ωB97X-D3(BJ) run on gaseous MoOCl4⁺, doublet, cation of: tetrachlorooxomolybdenum finished: lowest Hirshfeld spin population (Nα − Nβ) on one Cl atom = 0.00, highest Cl Hirshfeld spin population = 0.50
ωB97X-D3(BJ) run on gaseous GeFCl3⁺, doublet, cation of: trichlorofluorogermane finished: lowest Hirshfeld spin population (Nα − Nβ) on one Cl atom = 0.00, highest Cl Hirshfeld spin population = 0.50
ωB97X-D3(BJ) run on gaseous B(vinyl)Cl2⁺, doublet, cation of: dichloro(vinyl)borane finished: lowest Hirshfeld spin population (Nα − Nβ) on one Cl atom = -0.01, highest Cl Hirshfeld spin population = 0.14
ωB97X-D3(BJ) run on gaseous NbFCl4⁻, doublet, anion of: tetrachlorofluoroniobium finished: lowest Hirshfeld spin population (Nα − Nβ) on one Cl atom = 0.04, highest Cl Hirshfeld spin population = 0.06
ωB97X-D3(BJ) run on gaseous GePhCl3⁻, doublet, anion of: trichloro(phenyl)germane finished: lowest Hirshfeld spin population (Nα − Nβ) on one Cl atom = 0.06, highest Cl Hirshfeld spin population = 0.20
ωB97X-D3(BJ) run on gaseous WEtCl5⁻, doublet, anion of: pentachloro(ethyl)tungsten finished: lowest Hirshfeld spin population (Nα − Nβ) on one Cl atom = 0.02, highest Cl Hirshfeld spin population = 0.07
ωB97X-D3(BJ) run on gaseous MoEtCl4, name: tetrachloro(ethyl)molybdenum finished: lowest Hirshfeld spin population (Nα − Nβ) on one Cl atom = 0.00, highest Cl Hirshfeld spin population = 0.07
ωB97X-D3(BJ) run on gaseous Ta(SiH3)Cl4⁻, doublet, anion of: tetrachloro(silyl)tantalum finished: lowest Hirshfeld spin population (Nα − Nβ) on one Cl atom = 0.01, highest Cl Hirshfeld spin population = 0.08